Task: estimate the r2SCAN meta-GGA result for an C atom in an interstitial site of the asymmetric 64° (8 -9 1 12)/(3 2 -5 -18) GB in hcp Ru (stability rank 9 (of 106 sites, from the most stable down) by ML interatomic potential, 0.8 solute atoms per nm² of area).
Answer: smallest distance between an carbon atom and any ruthenium atom 1.97 Å, Bader charge of the C solute -0.79 e and carbon solute atomic volume from Voronoi tessellation 10.4 Å3